compound & space group & case & theory & result \\
\hline
KInSb3P & Pnma, orthorhombic & temperature: 300 & derived from AMSET without the carriers' screening of phonons (r²SCAN's bands fitted to HSE06's, with spin-orbit coupling), and from the phonons' Boltzmann equation (r²SCAN) & peak n-type ZT at 300 K with the calculated lattice thermal conductivity 0.26 \\
Ca3CdO & Pm-3m, cubic & - & DFT (PBEsol) & net magnetization 0.00 μ_B/atom \\
Pt2ZrO4 & I41/a & - & r2SCAN meta-GGA & net magnetization 0.00 μ_B/atom \\
Pb3Cd2O8 & P4332, cubic & - & r2SCAN meta-GGA & ρ 7.99 g/cm³; E_hull (compound itself excluded from the hull) 50 meV atom⁻¹; cohesive energy 3.60 eV atom⁻¹ \\